According to evGW0@r2SCAN, HgMg4Se2Te3 in R3m, no. 160 (-1.6% strain applied along the [11-20] axis) has a theoretical bandgap of 1.78 eV.